Simulation summary

C8H18N3S3V in P21 by r2SCAN+rVV10 shifted to the HSE06 gap → static index of refraction (electronic only) 1.91, ion-clamped dielectric constant 3.65, refractive index at 589 nm 1.99, long-wavelength birefringence 0.184, refractive-index anisotropy at 589 nm 0.205, reciprocal dispersive power 15
TaFeMg2O6 in P21/m by r2SCAN+U → bulk modulus B0 184 GPa